Computed values

Task: estimate the r2SCAN+rVV10 result for MoF6 adsorbed on a full inhibitor layer of butanal (bound by butanal → C4H7O* + ½ H2; 4.0 per nm²) on bare W(110) (1.48 nm² cell) (remark: not checked against measurements; the adsorbed precursor is ionized, so this holds only at about one per cell).
Answer: adsorption energy for molecular (undissociated) adsorption, negative if favourable -1.17 eV

Task: estimate the ωB97M-V//r2SCAN+rVV10 result for H2 adsorbed on β-Si3N4(0001) with 6.0 OH and 6.0 NH per nm², carrying the product of O-H* + Ru(cymene)(chd) → O-Ru(cymene)(chd·H)* (A = 1.50 nm² per cell) (remark: not checked against measurements; the slab has a lower form).
Answer: adsorption energy for molecular (undissociated) adsorption, negative if favourable -0.11 eV

Task: estimate the r2SCAN+rVV10 result for hydridodimethylaluminium adsorbed on a full inhibitor layer of aniline (bound by aniline → C6H6N* + ½ H2; 5.4 per nm²) on bare Cu(111) (1.48 nm² cell) (remark: not checked against measurements).
Answer: adsorption energy for molecular (undissociated) adsorption, negative if favourable -0.43 eV

Q: What does r2SCAN+rVV10 give for Mo(CO)6 adsorbed on a full inhibitor layer of acetic acid (bound by AcOH → C2H3O* + O* + ½ H2; 3.9 per nm²) on bare Mo(110) surface (A = 1.54 nm² per cell) (remark: not checked against measurements)?
A: The adsorption energy for molecular (undissociated) adsorption, negative if favourable is -0.58 eV.